AuCoBaP (P4/nmm, No. 129), (100)-oriented surface, 7.6 Å thick film by SevenNet-l3i5 (machine-learned potential) → surface formation energy 0.40 J m-2
GaFeV (I4mm, No. 107), (110)-oriented surface, 10.0 Å thick film by PBEsol → surface formation energy 2.03 J m-2
orthorhombic VBiO$_4$, (010)-oriented surface, 5.9 Å thick film by HISS (remark: doubtful: it includes the strain energy of another functional's geometry) → surface formation energy 0.22 J m-2
Al$_2$Co$_2$Ti (R3m, No. 160), (11$\bar{2}$0)-oriented surface, 4.1 Å thick film by PBEsol (remark: doubtful: the cells may differ in a second way, such as a distortion that only some of them made, so their differences needn't come from the stated change) → surface formation energy 1.90 J m-2
LuLiS$_2$ (I4$_1$/amd, No. 141), (001)-oriented surface, 8.1 Å thick film by PBEsol → surface formation energy 0.60 J m-2
InTi$_2$N (R$\bar{3}$m, No. 166), (11$\bar{2}$0)-oriented surface, 4.6 Å thick film by PBEsol → surface formation energy 1.95 J m-2
AlMo$_2$Ti$_3$ (P4/mmm, No. 123), (101)-oriented surface, 12.1 Å thick film by EAM (force field) → surface formation energy 1.64 J m-2
ZnCu$_2$IrSc$_4$ (R$\bar{3}$m, No. 166), (10$\bar{1}$0)-oriented surface, 6.6 Å thick film by HSE06 (remark: doubtful: it includes the strain energy of another functional's geometry) → surface formation energy 1.62 J m-2
AcAt$_3$ (P6$_3$/m, No. 176), (0001)-oriented surface, 9.8 Å thick film by r2SCAN → surface formation energy 0.25 J m-2
CaGeO$_3$ (C2/c, No. 15), (001)-oriented surface, 8.0 Å thick film by r2SCAN → surface formation energy 1.09 J m-2
La3Co3Bi (P63/m), (0001) surface, 8.5 Å film by r2SCAN → surface formation energy 1.07 J m-2
HfSc$_5$N$_4$ (C2/m, No. 12), (100)-oriented surface, 13.4 Å thick film by MACE-MPA-0 (machine-learned potential) → surface formation energy 1.11 J m-2
IrMg$_3$Ca$_2$ (P6$_3$/mmc, No. 194), (10$\bar{1}$0)-oriented surface, 15.3 Å thick film by r2SCAN+D3(BJ) → surface formation energy 0.89 J m-2
Ni$_3$Nb (R$\bar{3}$m, No. 166), (0001)-oriented surface, 19.2 Å thick film by PET-OMat-S (machine-learned potential) → surface formation energy 2.02 J m-2
Pd$_2$Co$_3$Fe (P3m1, No. 156), (11$\bar{2}$0)-oriented surface, 6.5 Å thick film by PET-OMat-S (machine-learned potential) → surface formation energy 1.88 J m-2
AgAu$_2$RhSc$_4$ (R$\bar{3}$m, No. 166), (10$\bar{1}$0)-oriented surface, 6.8 Å thick film by HISS (remark: doubtful: it includes the strain energy of another functional's geometry) → surface formation energy 1.43 J m-2
La$_2$Sr$_2$O$_5$ (Cmce, No. 64), (001)-oriented surface, 10.2 Å thick film by HSE06 → surface formation energy 1.32 J m-2
BiY$_2$Te (R$\bar{3}$m, No. 166), (11$\bar{2}$0)-oriented surface, 10.9 Å thick film by LDA (remark: doubtful: it includes the strain energy of another functional's geometry) → surface formation energy 0.98 J m-2
GaNi$_4$Ta (C2/m, No. 12), (100)-oriented surface, 8.5 Å thick film by PBEsol → surface formation energy 2.05 J m-2
Rh$_2$BaGe$_2$ (I4/mmm, No. 139), (101)-oriented surface, 7.9 Å thick film by LDA (remark: doubtful: it includes the strain energy of another functional's geometry) → surface formation energy 1.39 J m-2
NpO$_2$ (Fm$\bar{3}$m, No. 225), (110)-oriented surface, 7.5 Å thick film by PBEsol+U (remark: doubtful: it includes the strain energy of another functional's geometry) → surface formation energy 1.33 J m-2
FeRu$_2$Nb (P4/mmm, No. 123), (110)-oriented surface, 11.0 Å thick film by PBEsol → surface formation energy 2.50 J m-2
RuNb$_3$ (Cmcm, No. 63), (110)-oriented surface, 10.4 Å thick film by r2SCAN → surface formation energy 2.96 J m-2
Ta4Rh5 (I4/mmm), (100) surface, 12.6 Å film by PBEsol → surface formation energy 2.96 J m-2
Ag$_2$ClBr (Fmm2, No. 42), (110)-oriented surface, 8.1 Å thick film by HSE06 → surface formation energy 0.09 J m-2
Bi$_2$CdCa$_2$ (Cmc2$_1$, No. 36), (100)-oriented surface, 4.7 Å thick film by PET-OMAD-S (machine-learned potential) → surface formation energy 0.66 J m-2
Ta$_2$La$_3$N$_6$ (I4/mmm, No. 139), (101)-oriented surface, 7.9 Å thick film by r2SCAN → surface formation energy 1.32 J m-2
orthorhombic GaAgS$_2$, (010)-oriented surface, 4.0 Å thick film by r2SCAN+D3(BJ)-ATM → surface formation energy 0.49 J m-2
Pd$_3$Pt$_4$Fe$_2$ (C2/m, No. 12), (100)-oriented surface, 8.2 Å thick film by r2SCAN (remark: doubtful: it includes the strain energy of another functional's geometry) → surface formation energy 1.88 J m-2
ZnHgMg$_2$S$_4$ (I$\bar{4}$2m, No. 121), (100)-oriented surface, 5.7 Å thick film by PBEsol → surface formation energy 0.90 J m-2
RbHS (P21/m), (010) surface, 10.1 Å film by PBEsol+D3(BJ) (remark: doubtful: it includes the strain energy of another functional's geometry) → surface formation energy 0.33 J m-2
Ga$_4$InP$_4$As (R3m, No. 160), (11$\bar{2}$0)-oriented surface, 7.9 Å thick film by PBEsol+D3(BJ) (remark: doubtful: it includes the strain energy of another functional's geometry) → surface formation energy 1.02 J m-2